Task: estimate the r2SCAN+rVV10 result for KNbOCl4 [C2].
Answer: elastic stiffness constant C46 -2.6 GPa